Computed values

formula & space group & functional & remark & magnetic moment [μB per atom] \\
\hline
NpPd2Si2 & I4/mmm & r²SCAN-L & not the ground state & 0.76 \\